We ran r2SCAN on F in an interstice of the coincidence-type interphase boundary between (110)-oriented tetragonal MoSi2 and (0001)-oriented, N-terminated WC-type TaN (minimum-energy site, areal solute density 1/0.71 nm⁻², commensurate 4:9 surface cells, θ = 0.1°, ε(TaN) = 2.8%, 2.5%) (remark: an idealized interface, with no sites tried inside the TaN) and found that its shortest F-Si distance from the solute is 1.64 Å, its Bader charge of the F solute is -0.92 e and its Voronoi volume of the F solute is 14.4 Å³. We ran r2SCAN+rVV10 on rescaled rev-vdW-DF2 geometries on Ru(10-11) with one Ru atom 2.3 Å below the surface replaced by Ni (remark: the same calculation in rev-vdW-DF2 missed its lab check on pure metals) and found that its substitution energy (Ni taken from ferromagnetic solid Ni, Ru returned to solid Ru) is 0.61 eV and its segregation energy (from the like site 4.4 Å deep, negative if this site is favored) is 0.17 eV. When a SnSiSSe monolayer of the SnS structure type whose top side carries Si and S and whose bottom side carries Sn and Se (optimized from a polar starting geometry) is calculated with r2SCAN (remark: not checked against measurements; another form is lower than the polar one), the calculated band gap is 0.99 eV. We ran r2SCAN on (111) cleavage through a layer of substitutional S on Rh sites in cubic elemental rhodium (Rh) in Fm-3m (S coverage 4.0 atoms nm⁻² or 1 per 4 primitive 1×1 cells, no net cell charge, cleavage through a 2.19 Å interlayer gap) (remark: not checked against measurements; r2SCAN probably overstates the clean faces' magnetism) and found that its change in the rigid work of separation per S atom (from the pure crystal's) is -1.62 eV, its peak traction (in rigid separation) is 26.6 GPa and its relative change in the peak traction (from the pure crystal's) is -23.0 %. When a surface O atom (bonded to 3 Hf; 3.2 Å below the adsorbate-free surface's top heavy atom; one of 2 alike) beside intact adsorbed Ta(NMe2)5 on fluorinated (-111) surface of monoclinic HfO2 with 18.3 F atoms per nm² (at a coverage of 0.76/nm²) is calculated with r2SCAN ΔSCF on r2SCAN+rVV10 geometries (remark: its lab check passed, but had no case like this; the surface is metastable, as it has a lower form; a bond of the surface opens), the core-level O 1s binding energy (from the vacuum level of the adsorbate-free surface, calibrated to one measured line) is 537.60 eV, the core-level O 1s binding-energy shift (relative to the substrate's own line) is -0.24 eV, the initial-state part of the O 1s shift (relative to the substrate's own line) is -0.23 eV and the final-state (screening) part of the O 1s shift (relative to the substrate's own line) is -0.01 eV. When a C atom (in C7H11NZr; bonded to 3 H and N; one of 2 alike) of the adsorbed product of the step O-H* + O-Zr(C5H5)(NMe2)2* → (O)2Zr(C5H5)(NMe2)* + HNMe2 (earlier: ZrCp(NMe2)3 binds at O-H and loses NMe2 as HNMe2) on amorphous InGaZnO4 with 6.9 OH per nm² (coverage 0.86 per nm²) is calculated with r2SCAN ΔSCF on r2SCAN+rVV10 geometries (remark: its lab check passed, but had no case like this; one small patch, and a learned potential made the glass; the surface is metastable, as it has a lower form; the product may have lower forms), the core-level C 1s binding energy (from the vacuum level of the adsorbate-free surface, calibrated to one measured line) is 290.81 eV. We ran r2SCAN+rVV10 on the removal of one surface atom as SiCl4(g) on free-OH-terminated a-SiO2 with 4.1 HCl/nm² adsorbed (rearranged structure) (1.45 nm² slab cell) (remark: not checked against measurements; a rebuilt layer, which a real surface needn't reach; an upper bound; one patch of a glass that a learned potential made) and found that its removal energy (at the easiest site found, with any ligands taken from the surface) is 1.38 eV. When a nearest-neighbor N_O–V_O pair in rhombohedral lanthanum aluminium oxide in R-3c (charge -1, atom: Al with 1 N at 1.89 Å and 4 O at 1.89 to 1.92 Å, 1.9 Å from the defect) is calculated with PBEsol ΔSCF on r2SCAN geometries (remark: such values missed their lab check, which had only other elements), the core-level Al 2p binding-energy shift (relative to the perfect crystal) is -0.85 eV. We ran HSE06 on r2SCAN geometries on an O atom (bonded to 3 Ga; 2.66 Å from the defect) (the lower in coupling of 2 such) at an O vacancy holding two H (charge 0; as two H on metals; the missing O was bonded to 3 Ga; nearest metals Ga at 1.7 Å, Ga at 1.9 Å, Ga at 2.3 Å, Ga at 3.3 Å and Ga at 3.4 Å) in amorphous Ga-Zn-O with Ga:Zn = 5:1 (remark: such values missed their lab check; a learned potential made the glass) and found that its quadrupole coupling C_Q of ¹⁷O is 4.08 MHz. We ran HSE06 on the point defect Ir_Al in w-aluminium nitride (total spin moment of 0 μB in the +2 charge state and 1 μB in the +1 charge state) (remark: such values missed their lab check) and found that its emission width at 0 K (electron capture at charge +2) is 0.51 eV and its emission width at 0 K (hole capture at charge +1) is 0.51 eV. When a Zn atom (neighbours O at 1.93, 2.02 and 2.02 Å; nearest metal Zn at 2.65 Å; 1.85 Å from the defect) at an O vacancy holding one H (charge 0; as H on metal; the missing O was bonded to 1 Ga and 3 Zn; nearest metals Zn at 1.8 Å, Ga at 1.9 Å, Zn at 1.9 Å, Zn at 2.0 Å and Zn at 3.7 Å) in amorphous Ga-Zn-O with Ga:Zn = 1:1 is calculated with LAK on r2SCAN geometries (remark: a learned potential made the glass; it may ionize in a larger cell; this form is never the stable one in HSE06), the net s spin on the atom (in its PAW sphere) is 0.083 electrons, the net p spin on the atom (in its PAW sphere) is 0.067 electrons and the net d spin on the atom (in its PAW sphere) is 0.001 electrons. When the reaction COOH* → CO2* + H* on Al-terminated D023-ZrAl3(110) is calculated with rev-vdW-DF2, the O-H distance in the transition state (breaking bond) is 1.41 Å, the magnitude of the transition state's imaginary frequency (rigid slab) is 1375 cm-1, the net Bader charge on the adsorbate in the transition state is -1.67 e and the zero-point correction to the forward barrier is -0.23 eV. We ran r2SCAN on r2SCAN+rVV10 geometries on the reaction Si-N + HBr → Si-Br + H-N of one molecule with one Si-N bond in Si-rich a-SiN:H with 13 at.% H (Si52N56H16 model) (one representative bond, length 1.75 Å, reacting Si center with 1 H and 3 N neighbors, departing N with 3 Si at 108° and 133° relative to the bond) (remark: barely checked against measurements; the glass is a bond-switching model; probably about 0.2 eV too low, to judge by coupled cluster on molecules; the highest of 2 saddles) and found that its transition-state energy (relative to the free gas and the empty glass) is 2.69 eV and its activation barrier (from the molecule's lowest state beside the bond) is 0.52 eV. When beryllium diffusing interstitially in hexagonal tantalum disilicide (TaSi2) in P6222 is calculated with optB86b-vdW on r2SCAN geometries (remark: not checked against measurements), the migration barrier (along [100]) is 1.71 eV, the migration barrier (in all three dimensions) is 2.16 eV and the solution energy at the highest saddle (against bulk Be) is 3.40 eV. We ran r2SCAN on a nearest-neighbor Mg_B–H_i pair in zinc-blende boron nitride (charge -2, Cs symmetry, local vibrational mode: the 2nd highest of 3, a bend or wag of H across its bond to B) and found that its share of the mode's kinetic energy (on the defect's H) is 0.96 and its angle of the motion from a ⟨100⟩ direction (for the defect's H) is 20 degrees. When the reaction Si-OH + HBr → Si-Br + H2O of one molecule with one Si-OH bond in non-crystalline SiO2 with 1 mol of OH per 6 mol of Si (simulation cell Si36O75H6) (one representative site: d(Si–O) = 1.61 Å, ∠Si–O–H = 125°, attacked Si neighbors 4 O, leaving O neighbors 1 H + 1 Si) is calculated with r2SCAN+rVV10 (remark: this method missed its lab check on reaction energies; the glass is a bond-switching model), the reaction energy (from the free gas and the empty glass, with the by-product removed to the gas, negative if favourable) is 0.48 eV. We ran r2SCAN+rVV10 on the reaction Si-N + CH3OH → Si-OCH3 + H-N of one molecule with one Si-N bond in a-SiBCN containing 8 at.% H (Si28B24N54C8H10 cell) (precursor complex for attack at the Si of one SiN4 unit, on a typical 1.75 Å bond whose leaving N is shared by 3 Si at 99° and 125° to it) (remark: the glass is a bond-switching model) and found that its distance from the attacked Si to the leaving N is 1.75 Å, its distance from the attacked Si to the molecule's O is 3.98 Å, its distance from the molecule's O to the transferred H is 0.98 Å and its distance from the leaving N to the transferred H is 4.06 Å. We ran LDA on r2SCAN+rVV10 geometries on a free-standing rutile (P42/mnm) TiO2(100) slab with 6 cation layers (2×2 lateral cell, per face 1 × 3 O taken out and 1 × 2 N put in their place, per 54 Å² cell) (remark: not checked against measurements) and found that its surface energy (mean of both faces, relative to the crystal and free NH3 and H2O at 0 K) is 2.52 J/m2, its energy change from the bare film (per 3 O replaced by 2 N, taking up NH3 and giving off H2O, negative if favorable) is 4.894 eV and its magnitude of the difference between its faces' vacuum levels is 0.05 eV. We ran r2SCAN+rVV10//rev-vdW-DF2 on the surface step MoO2F2* + Si* → MoO2F* + SiF* on an Mo(110) slab carrying 10.7 preadsorbed Si atoms per nm² (slab cell with a surface area of 1.12 nm²) (remark: the same calculation in rev-vdW-DF2 missed its lab check on clean surfaces' barriers; the surface itself rearranges) and found that its energy of the transition state less that on the clean surface, both relative to the gas is 2.01 eV. We ran r2SCAN + T-matrix and Boltzmann transport on Na on C's site in 3C-SiC in F-43m (charge +2, 1 unpaired electron, Na relaxed off the site, no free-carrier scattering, 1e20 defects/cm³) (remark: this method missed its lab check on dopants that give free carriers; the defect's scattering is probably a little low; leaves out scattering by the defect's spin or reorientation; rough, as an atom is too loosely held to be harmonic) and found that its mean phonon-defect scattering rate (2 THz) is 1.3 ns⁻¹, its mean phonon-defect scattering rate (3 THz) is 24 ns⁻¹, its mean phonon-defect scattering rate (4 THz) is 68 ns⁻¹, its mean phonon-defect scattering rate (6 THz) is 150 ns⁻¹, its mean phonon-defect scattering rate (8 THz) is 150 ns⁻¹ and its mean phonon-defect scattering rate (12 THz) is 140 ns⁻¹. We ran RPBE on r2SCAN geometries on Sn solute in hexagonal molybdenum monophosphide (MoP) in P-6m2 (rich limits from the elemental reference phases or the onset of spontaneous vacancy formation, neglecting secondary compound phases) (remark: the same calculation in r2SCAN missed its lab check; this route is in doubt) and found that its equilibrium activation energy of diffusion by Mo vacancies, from its most stable site (Mo-rich) is 8.18 eV and its equilibrium activation energy of diffusion by Mo vacancies, from its most stable site (P-rich) is 4.42 eV. When the aqueous species Si(OH)3–PH2 (reactant, before attack at the bond written as a dash) is calculated with ωB97M-V/SMD//B3LYP-D4, the Si-P Wiberg bond order (bond to the leaving group) is 0.91, the intrinsic atomic orbital charge on the central Si is 1.67 e, the intrinsic atomic orbital charge on the leaving P is -0.21 e, the HOMO energy is -9.519 eV and the LUMO energy (may be a diffuse state) is 0.674 eV. When a C atom (bonded to 3 H and C; one of 5 alike) of intact adsorbed Ta(OEt)5 on hydroxylated α-Al2O3(0001), with 15.3 bridging OH per nm² (coverage 0.73 per nm²) is calculated with r2SCAN on r2SCAN+rVV10 geometries, the Bader charge of C (ground state) is 0.06 e, the Bader charge of C (with the core hole, counting its charge) is -1.08 e, the adsorbate's gain of Bader electrons with the core hole (which overstates the charge transfer) is 0.08 and the range of the initial-state C 1s shifts over the like atoms (highest less lowest) is 0.39 eV. We ran r2SCAN+rVV10 on CaO:Ba (rock salt, 8 Ba_Ca in 16 f.u.) (single stress-free SQS cell, P1, axes apc ≤ bpc ≤ cpc) (remark: this method missed its lab check) and found that its soft-mode frequency along a is 147 cm-1, its soft-mode frequency along b is 156 cm-1, its soft-mode frequency along c is 171 cm-1, its soft-mode share of the ionic permittivity along a is 0.08, its soft-mode share of the ionic permittivity along b is 0.15 and its soft-mode share of the ionic permittivity along c is 0.10.